First-principles data

We ran r2SCAN+U shifted to the HSE06 gap on cubic Ca6MnO8 (Fm-3m) and found that its direct-transition absorption onset at α = 10 × 10⁴ cm⁻¹ is 4.29 eV, its direct absorption coefficient at 589 nm is 0.00 per μm and its ideal solar conversion efficiency of a 0.5 micron thick PV cell without phonon-assisted absorption is 0.0 %. When Mg6VO8 (Fm-3m) is calculated with r2SCAN+U shifted to the HSE06 gap, the direct-transition absorption onset at α = 10 × 10⁴ cm⁻¹ is 4.82 eV, the direct absorption coefficient at 589 nm is 0.00 per μm and the ideal solar conversion efficiency of a 0.5 micron thick PV cell without phonon-assisted absorption is 2.1 %. When cubic Ba2LaTaO6 (Fm-3m) is calculated with r2SCAN shifted to the HSE06 gap, the direct-transition absorption onset at α = 10 × 10⁴ cm⁻¹ is 5.98 eV, the direct absorption coefficient at 589 nm is 0.00 per μm and the ideal solar conversion efficiency of a 0.5 micron thick PV cell without phonon-assisted absorption is 0.0 %. When triclinic RbAg2TeCl8 (P-1) is calculated with r2SCAN+rVV10 shifted to the HSE06 gap, the direct-transition absorption onset at α = 10 × 10⁴ cm⁻¹ is 0.27 eV, the direct absorption coefficient at 589 nm is 3.7 per μm and the ideal solar conversion efficiency of a 0.5 micron thick PV cell without phonon-assisted absorption is 2.5 %. We ran r2SCAN+rVV10 shifted to the HSE06 gap on cubic Cs3BiO3 (P2_13) and found that its direct-transition absorption onset at α = 10 × 10⁴ cm⁻¹ is 4.37 eV, its direct absorption coefficient at 589 nm is 0.00 per μm and its ideal solar conversion efficiency of a 0.5 micron thick PV cell without phonon-assisted absorption is 0.0 %. We ran r2SCAN+rVV10 shifted to the HSE06 gap on triclinic NaSeBr4 (P-1) and found that its direct-transition absorption onset at α = 10 × 10⁴ cm⁻¹ is 1.09 eV and its ideal solar conversion efficiency of a 0.5 micron thick PV cell without phonon-assisted absorption is 21.5 %. When cubic Sr2BiScO6 (Fm-3m) is calculated with r2SCAN shifted to the HSE06 gap, the direct-transition absorption onset at α = 10 × 10⁴ cm⁻¹ is 4.87 eV, the direct absorption coefficient at 589 nm is 0.00 per μm and the ideal solar conversion efficiency of a 0.5 micron thick PV cell without phonon-assisted absorption is 0.0 %. We ran r2SCAN shifted to the HSE06 gap on cubic BaAu2F12 (P-43m) and found that its direct-transition absorption onset at α = 10 × 10⁴ cm⁻¹ is 5.41 eV, its direct absorption coefficient at 589 nm is 0.00 per μm and its ideal solar conversion efficiency of a 0.5 micron thick PV cell without phonon-assisted absorption is 0.7 %. When cubic Na6O(SeO4)2 (Fm-3m) is calculated with r2SCAN shifted to the HSE06 gap, the direct-transition absorption onset at α = 10 × 10⁴ cm⁻¹ is 6.20 eV, the direct absorption coefficient at 589 nm is 0.00 per μm and the ideal solar conversion efficiency of a 0.5 micron thick PV cell without phonon-assisted absorption is 1.8 %. When cubic BaSr3O4 (Pm-3m) is calculated with r2SCAN shifted to the HSE06 gap, the direct-transition absorption onset at α = 10 × 10⁴ cm⁻¹ is 5.10 eV, the direct absorption coefficient at 589 nm is 0.00 per μm and the ideal solar conversion efficiency of a 0.5 micron thick PV cell without phonon-assisted absorption is 0.0 %. When Cs2NaAlH6 (Fm-3m) is calculated with r2SCAN shifted to the HSE06 gap, the direct-transition absorption onset at α = 10 × 10⁴ cm⁻¹ is 4.86 eV, the direct absorption coefficient at 589 nm is 0.00 per μm and the ideal solar conversion efficiency of a 0.5 micron thick PV cell without phonon-assisted absorption is 0.0 %. We ran r2SCAN shifted to the HSE06 gap on Cs2CdFe(CN)6 (Fm-3m) and found that its direct-transition absorption onset at α = 10 × 10⁴ cm⁻¹ is 6.33 eV, its direct absorption coefficient at 589 nm is 0.00 per μm and its ideal solar conversion efficiency of a 0.5 micron thick PV cell without phonon-assisted absorption is 0.0 %. When Sr2YAsO6 (Fm-3m) is calculated with r2SCAN shifted to the HSE06 gap, the direct-transition absorption onset at α = 10 × 10⁴ cm⁻¹ is 7.00 eV, the direct absorption coefficient at 589 nm is 0.00 per μm and the ideal solar conversion efficiency of a 0.5 micron thick PV cell without phonon-assisted absorption is 0.0 %. We ran r2SCAN shifted to the HSE06 gap on cubic Ba2GdTaO6 (Fm-3m) and found that its direct-transition absorption onset at α = 10 × 10⁴ cm⁻¹ is 5.74 eV, its direct absorption coefficient at 589 nm is 0.00 per μm and its ideal solar conversion efficiency of a 0.5 micron thick PV cell without phonon-assisted absorption is 0.0 %. When cubic Lu2Sn2O7 (Fd-3m) is calculated with r2SCAN shifted to the HSE06 gap, the direct-transition absorption onset at α = 10 × 10⁴ cm⁻¹ is 5.81 eV, the direct absorption coefficient at 589 nm is 0.00 per μm and the ideal solar conversion efficiency of a 0.5 micron thick PV cell without phonon-assisted absorption is 0.0 %. When Bi12SiO20 (I23) is calculated with r2SCAN shifted to the HSE06 gap+SOC, the direct-transition absorption onset at α = 10 × 10⁴ cm⁻¹ is 4.02 eV, the direct absorption coefficient at 589 nm is 0.00 per μm and the ideal solar conversion efficiency of a 0.5 micron thick PV cell without phonon-assisted absorption is 1.0 %. We ran r2SCAN+rVV10 shifted to the HSE06 gap on triclinic C26H10N4S4 (P-1) and found that its direct-transition absorption onset at α = 10 × 10⁴ cm⁻¹ is 1.33 eV and its ideal solar conversion efficiency of a 0.5 micron thick PV cell without phonon-assisted absorption is 27.6 %. We ran r2SCAN+rVV10 shifted to the HSE06 gap on cubic Fr2NaDyI6 (Fm-3m) and found that its direct-transition absorption onset at α = 10 × 10⁴ cm⁻¹ is 4.57 eV, its direct absorption coefficient at 589 nm is 0.00 per μm and its ideal solar conversion efficiency of a 0.5 micron thick PV cell without phonon-assisted absorption is 0.0 %. We ran r2SCAN+rVV10 shifted to the HSE06 gap on cubic K4IBr3 (Pm-3m) and found that its direct-transition absorption onset at α = 10 × 10⁴ cm⁻¹ is 6.22 eV, its direct absorption coefficient at 589 nm is 0.00 per μm and its ideal solar conversion efficiency of a 0.5 micron thick PV cell without phonon-assisted absorption is 0.0 %. When elpasolite Cs2KBiF6 is calculated with r2SCAN shifted to the HSE06 gap, the direct-transition absorption onset at α = 10 × 10⁴ cm⁻¹ is 6.49 eV, the direct absorption coefficient at 589 nm is 0.00 per μm and the ideal solar conversion efficiency of a 0.5 micron thick PV cell without phonon-assisted absorption is 0.0 %. We ran r2SCAN shifted to the HSE06 gap on cubic NaSbO3 (Fd-3m) and found that its direct-transition absorption onset at α = 10 × 10⁴ cm⁻¹ is 5.10 eV, its direct absorption coefficient at 589 nm is 0.00 per μm and its ideal solar conversion efficiency of a 0.5 micron thick PV cell without phonon-assisted absorption is 0.0 %. When monoclinic Y5Nb2O12 (C2/m) is calculated with r2SCAN shifted to the HSE06 gap, the direct-transition absorption onset at α = 10 × 10⁴ cm⁻¹ is 1.74 eV and the ideal solar conversion efficiency of a 0.5 micron thick PV cell without phonon-assisted absorption is 14.9 %. When cubic NaTaO3 (Pm-3m) is calculated with r2SCAN shifted to the HSE06 gap, the direct-transition absorption onset at α = 10 × 10⁴ cm⁻¹ is 4.69 eV, the direct absorption coefficient at 589 nm is 0.00 per μm and the ideal solar conversion efficiency of a 0.5 micron thick PV cell without phonon-assisted absorption is 0.0 %. When cubic K3FeF6 (Fm-3m) is calculated with r2SCAN+U shifted to the HSE06 gap, the direct-transition absorption onset at α = 10 × 10⁴ cm⁻¹ is 6.79 eV, the direct absorption coefficient at 589 nm is 0.00 per μm and the ideal solar conversion efficiency of a 0.5 micron thick PV cell without phonon-assisted absorption is 0.0 %. When Fr2TlInCl6 (Fm-3m) is calculated with r2SCAN+rVV10 shifted to the HSE06 gap, the direct-transition absorption onset at α = 10 × 10⁴ cm⁻¹ is 4.00 eV, the direct absorption coefficient at 589 nm is 0.00 per μm and the ideal solar conversion efficiency of a 0.5 micron thick PV cell without phonon-assisted absorption is 0.0 %. We ran r2SCAN shifted to the HSE06 gap on cubic Rb2AcPuO6 (Fm-3m) and found that its direct-transition absorption onset at α = 10 × 10⁴ cm⁻¹ is 3.54 eV, its direct absorption coefficient at 589 nm is 0.00 per μm and its ideal solar conversion efficiency of a 0.5 micron thick PV cell without phonon-assisted absorption is 1.6 %. We ran r2SCAN+rVV10 shifted to the HSE06 gap on cubic Fr2LaAgBr6 (Fm-3m) and found that its direct-transition absorption onset at α = 10 × 10⁴ cm⁻¹ is 5.45 eV, its direct absorption coefficient at 589 nm is 0.00 per μm and its ideal solar conversion efficiency of a 0.5 micron thick PV cell without phonon-assisted absorption is 0.0 %. When cubic Co2SiO4 (Fd-3m) is calculated with r2SCAN+U shifted to the HSE06 gap, the direct-transition absorption onset at α = 10 × 10⁴ cm⁻¹ is 5.43 eV, the direct absorption coefficient at 589 nm is 0.00 per μm and the ideal solar conversion efficiency of a 0.5 micron thick PV cell without phonon-assisted absorption is 0.1 %. When pyrochlore La2Ce2O7 is calculated with r2SCAN shifted to the HSE06 gap, the direct-transition absorption onset at α = 10 × 10⁴ cm⁻¹ is 4.39 eV, the direct absorption coefficient at 589 nm is 0.00 per μm and the ideal solar conversion efficiency of a 0.5 micron thick PV cell without phonon-assisted absorption is 0.0 %. We ran r2SCAN shifted to the HSE06 gap on LiH (Fm-3m) and found that its direct-transition absorption onset at α = 10 × 10⁴ cm⁻¹ is 4.03 eV, its direct absorption coefficient at 589 nm is 0.00 per μm and its ideal solar conversion efficiency of a 0.5 micron thick PV cell without phonon-assisted absorption is 0.0 %. We ran r2SCAN+rVV10 shifted to the HSE06 gap on double perovskite Cs2KTbCl6 and found that its direct-transition absorption onset at α = 10 × 10⁴ cm⁻¹ is 6.91 eV, its direct absorption coefficient at 589 nm is 0.00 per μm and its ideal solar conversion efficiency of a 0.5 micron thick PV cell without phonon-assisted absorption is 0.0 %. We ran r2SCAN shifted to the HSE06 gap on cubic K4Pa3NpO12 (Im-3m) and found that its direct-transition absorption onset at α = 10 × 10⁴ cm⁻¹ is 5.14 eV, its direct absorption coefficient at 589 nm is 0.00 per μm and its ideal solar conversion efficiency of a 0.5 micron thick PV cell without phonon-assisted absorption is 0.1 %.